Computed values

Task: estimate the DD-r²SCANH result for HfZr2S6 (R-3).
Answer: calculated band gap 1.9 eV

Task: estimate the PBEsol0+SOC result for Ga5P2As2Sb (#160) ((10-10) biaxial strain, ε = +0.5%).
Answer: calculated band gap 0.9 eV

Q: What does HSE06 give for PbSrCl2I2 (#2)?
A: The calculated band gap is 3.8 eV.

Task: estimate the PBEsol result for Pd2Ni3Co (#156).
Answer: calculated band gap 0.0 eV